DFT results

Formula, Symmetry, Case, Functional, Remark, Result, observed
SeTeZn2, P2, -, Stillinger-Weber (force field), doubtful: it relaxed to a cell whose proportions differ from the given one's by over 8%, bulk modulus B 93 GPa, -
CsI3Mn, P6_3/mmc, -, GGA-PBE, -, unit cell dimension a 8.376 Å; c lattice constant 6.962 Å; density 4.464 g/cm³; average nearest-neighbor distance 3.162 Å, "a = 8.18, c = 6.95 Å (single crystal, X-ray diffraction)"
CsF5K2Ni, P4/mbm, -, r²SCAN, -, net magnetization 0.22 Bohr magnetons per atom, -
Al5NiPt4, P3m1, -, SevenNet-l3i5 (machine-learned potential), -, formation energy from the elements -0.74 eV/atom, -
AlLa2O6Sc, C2/m, (100) plane strained biaxially by -1.5%, r²SCAN, -, unit cell dimension a 9.599 Å; cell parameter along the b axis 5.445 Å; c lattice constant 5.494 Å; density 6.237 g/cm³; average nearest-neighbor distance 2.008 Å; shortest La–X distance (X in the first shell) 2.374 Å, -
GaIn3S2Se2, P3m1, at p = 6 GPa, PET-MAD-S 1.6+D3(BJ) (machine-learned potential), -, atomic volume 23.3 Å³/atom, -
zinc-blende SiGe, F-43m, +2.4% biaxial strain in the (110) plane, r²SCAN, -, E_strained − E_unstrained 14.60 meV per atom; mean in-plane stress σ∥ (positive = tensile) 4.442 GPa, -
IrPt3Si4, Cm, under uniaxial strain of -1.5% in the [001] direction, r²SCAN, -, distance from Pt to its farthest first-shell neighbor 2.933 Å; ⟨ε⊥⟩ 0.489 %, -
CuInO, Aem2, under uniaxial strain of -1% in the [100] direction, GGA-PBE, -, average DOS within approximately ±0.4 eV of the Fermi level 0.196 states/eV per atom; E_strained − E_unstrained 0.089 meV per atom; tension-positive uniaxial stress -0.138 GPa, -
WMoTe4, P-3m1, -, rev-vdW-DF2, -, atomic volume 25.4 Å³/atom, -
rock-salt RbCl, Fm-3m, on the lattice of KCl, GGA-PBEsol, -, calculated bandgap 5.13 eV, unstrained RbCl (Fm-3m): band gap = 8.3 eV
GeCr2SiTe6, R3, -, revPBE, doubtful: it includes the strain energy of another functional's geometry, formation energy from the elements -0.19 eV/atom, -
zinc blende HgSe, F-43m, lattice fixed to that of CdSe, GGA-PBEsol, -, bulk modulus B 58 GPa, unstrained HgSe (F-43m): bulk modulus = 53.8 GPa
MoN2Ta, P-6m2, -, GGA-PBE, -, atomic volume 10.5 Å³/atom, -
fluorite-type CoSi2, -, under uniaxial strain of +1% in the [111] direction, GGA-PBEsol, -, average DOS within approximately ±0.2 eV of the Fermi level 0.339 states/eV per atom; average vF 7.557 10⁵ m/s; E_strained − E_unstrained 1.027 meV per atom; tension-positive uniaxial stress 2.560 GPa, -
NiRu, Pmm2, -, LDA, -, average DOS within approximately ±0.2 eV of the Fermi level 1.212 states/eV per atom, -
N4NbTi2V, C2/m, (001) plane strained biaxially by +1.2%, GFN1-xTB (tight binding), -, E_strained − E_unstrained 3.908 meV per atom; mean in-plane stress σ∥ (positive = tensile) 5.227 GPa, -
MgO2Zn, Pmc2_1, -, rigid-ion Morse (force field), -, bulk modulus B 134 GPa, -
Hf3GeO8, P-4m2, on the lattice of Hf3ZrO8, GGA-PBEsol, -, calculated minimum direct band gap 0.928 eV, -
Sr5Mn2CrO10, I4/mmm, -, PBE+U, -, formation energy from the elements -2.58 eV/atom, -
Hf2ZrSnTe8, P2/m, -, r2SCAN+rVV10, -, calculated bandgap 0.00 eV, -
HgS3Sn, R-3, -, LDA (VWN), -, hole eff. mass (directional harmonic avg.) 0.402 mₑ, -
LuO6Pb2Sb, P4/mmm, -, r²SCAN, -, formation energy from the elements -1.94 eV/atom, -
vacancy-ordered double perovskite Cl6Cs2Te, Fm-3m, -, r²SCAN, -, electron effective mass 0.67 mₑ, -
4H-Si, P63/mmc, -, LDA, -, G_Hill 64.52 GPa; Hill Young's modulus EH 158.4 GPa; C11 191.2 GPa; C12 57.33 GPa; C13 40.68 GPa, "Si (Fd-3m): shear modulus = 65 GPa (single crystal, approximate); Si (phase not stated): Young's modulus = 164 GPa (polycrystal, indentation modulus, as-grown fluidized-bed granules, nanoindentation)"
GaPb3, P6_3/mmc, "ε_biax = +3% in the (0001) plane, all other strains zero", SCAN, -, average DOS within approximately ±0.2 eV of the Fermi level 0.559 states/eV per atom; mean in-plane stress σ∥ (positive = tensile) 2.694 GPa, -
C2ILu3, P-3m1, -, PW91, -, electron effective mass 0.28 mₑ, -
hexagonal Ge2Sb2Te5, P-3m1, -, MS2, "doubtful: the k-points may have missed a band edge, or a crossing of bands", calculated bandgap 0.24 eV, optical gap = 0.5 eV (hexagonal)
MnO2Se2Ta, Cmmm, -, LDA, -, net magnetization 0.00 Bohr magnetons per atom, -
AgBa2Sb, Fm-3m, (110) plane strained biaxially by +0.5%, GGA-PBE, -, density 5.716 g/cm³; average nearest-neighbor distance 3.613 Å; shortest Sb–X distance (X in the first shell) 3.615 Å; distance from Sb to its farthest first-shell neighbor 3.632 Å; strain along the (110) plane normal -0.335 %, -
MgO6Zn5, P3m1, (0001) plane strained biaxially by +2%, PET-OMat-S (machine-learned potential), -, E_strained − E_unstrained 6.334 meV per atom; mean in-plane stress σ∥ (positive = tensile) 3.972 GPa, -
Cl4F2Zr3, -, "isolated sheet, +1.5% in-plane uniaxial strain perpendicular to the shortest lattice vector", GGA-PBEsol, -, hole eff. mass (directional harmonic avg.) 0.502 mₑ; E_strained − E_unstrained 1.660 meV per atom; uniaxial stress (tension positive) 1.315 N/m, -